When an inhibitor layer of iodoethane (bound by EtI → C2H5* + I*) on bare Cu(111) (1.48 nm² cell) is calculated with optB88-vdW//r2SCAN+rVV10 (remark: r2SCAN+rVV10 missed its lab check on layers' densities and losses), the mean reaction energy of the molecules added between 0 and 0.7 per nm² is -1.25 eV, the mean reaction energy of the molecules added between 0.7 and 1.3 per nm² is -1.33 eV, the mean reaction energy of the molecules added between 1.3 and 2 per nm² is -1.46 eV, the mean reaction energy of the molecules added between 2 and 2.7 per nm² is -1.47 eV and the mean reaction energy of the molecules added between 2.7 and 3.4 per nm² is -0.24 eV.
We ran BEEF-vdW on rev-vdW-DF2 geometries on an ordered monolayer of the carboxylic acid C7H6O2 (R-COOH → RCOO* + ½ H2, R = phenyl) on bare Ru(0001) (remark: not checked against measurements; a small difference, which magnifies errors) and found that its ΔE per added molecule (3.17 → 3.97 molecules/nm², ΔE < 0 favorable) is -1.6 eV and its ΔE per added molecule (3.97 → 4.54 molecules/nm², ΔE < 0 favorable) is -0.5 eV.
When an inhibitor layer of acetic acid (bound by AcOH → C2H3O2* + ½ H2) on W (110), bare (1.48 nm² periodic slab model) is calculated with rev-vdW-DF2//r2SCAN+rVV10 (remark: r2SCAN+rVV10 missed its lab check on layers' densities and losses), the mean reaction energy of the molecules added between 4.7 and 6.1 per nm² is -2.31 eV, the mean reaction energy of the molecules added between 6.1 and 6.7 per nm² is -2.08 eV, the mean reaction energy of the molecules added between 6.7 and 7.4 per nm² is -0.48 eV and the mean reaction energy of the molecules added between 7.4 and 8.1 per nm² is 1.44 eV.
We ran r2SCAN+rVV10 on rev-vdW-DF2 geometries on an ordered monolayer of the phosphonic acid C11H25O3P (R-PO(OH)2 → RPO3H* + H*, R = undecyl, H* on a surface anion) on clean (0001) facet of α-phase Al2O3 (remark: not checked against measurements; a small difference, which magnifies errors; at one density or more, protons moved, so the layer isn't quite the equation's product; at one density or more, includes a rearrangement of the surface) and found that its ΔE per added molecule (2.56 → 3.41 molecules/nm², ΔE < 0 favorable) is -2.3 eV and its ΔE per added molecule (3.41 → 5.11 molecules/nm², ΔE < 0 favorable) is -4.5 eV.
We ran RPBE//r2SCAN+rVV10 on an inhibitor layer of bis(dimethylamino)dimethylsilane (bound by SiMe2(NMe2)2 → SiC6H17N2* + ½ H2) on bare Co(0001) (1.47 nm² cell) (remark: r2SCAN+rVV10 missed its lab check on layers' densities and losses; another form might fill its gaps) and found that its mean reaction energy of the molecules added between 0 and 0.7 per nm² is 1.48 eV and its mean reaction energy of the molecules added between 0.7 and 1.4 per nm² is 2.08 eV.
When an inhibitor layer of trimethoxy(phenyl)silane (bound by SiPh(OMe)3 + H* → SiC8H11O2* + CH4O) on amorphous SiO2 film surface with an areal OH density of 4.1/nm² (1.45 nm² periodic slab model) is calculated with optB88-vdW//r2SCAN+rVV10 (remark: r2SCAN+rVV10 missed its lab check on layers' densities and losses; one patch of a glass that a learned potential made; the slab has a lower form; this layer may not form), the mean reaction energy of the molecules added between 0 and 0.7 per nm² is -1.13 eV, the mean reaction energy of the molecules added between 0.7 and 1.4 per nm² is -0.93 eV, the mean reaction energy of the molecules added between 1.4 and 2.1 per nm² is -0.92 eV and the mean reaction energy of the molecules added between 2.1 and 2.8 per nm² is -0.36 eV.
When an ordered monolayer of the alcohol C18H38O (R-OH → RO* + H*, R = octadecyl, H* on a surface anion) on adsorbate-free monoclinic HfO2(001) surface is calculated with BEEF-vdW on rev-vdW-DF2 geometries (remark: not checked against measurements; a small difference, which magnifies errors), the ΔE per added molecule (2.53 → 3.79 molecules/nm², ΔE < 0 favorable) is -2.6 eV.
When an ordered monolayer of the alkyne C14H26 (R-C≡CH → RCC* + ½ H2, R = dodecyl) on bare (110)-oriented molybdenum surface is calculated with r2SCAN+rVV10 on rev-vdW-DF2 geometries (remark: not checked against measurements; a small difference, which magnifies errors), the ΔE per added molecule (3.58 → 4.09 molecules/nm², ΔE < 0 favorable) is -4.0 eV and the ΔE per added molecule (4.09 → 4.77 molecules/nm², ΔE < 0 favorable) is -4.6 eV.
We ran rev-vdW-DF2 on an ordered monolayer of the phosphonic acid C12H11O3P (R-PO(OH)2 → RPO3H* + ½ H2, R = biphenyl-4-yl) on pristine TiN(100) (remark: not checked against measurements; a small difference, which magnifies errors) and found that its ΔE per added molecule (3.20 → 3.74 molecules/nm², ΔE < 0 favorable) is -4.7 eV and its ΔE per added molecule (3.74 → 4.48 molecules/nm², ΔE < 0 favorable) is -2.8 eV.